DFT results

1. Al₂S₃ (aluminium sulfide) in No. 167, element: Al: r²SCAN-L Al-27 nuclear magnetic shielding σ averaged over sites 589 ppm, spread in σ_iso(²⁷Al) between sites 0 ppm